Compound; Space group; Case; Functional; Remark; IP [eV]
In2SeS; P3m1; sheet, 1 layer; PBE+D3(BJ); doubtful; 6.3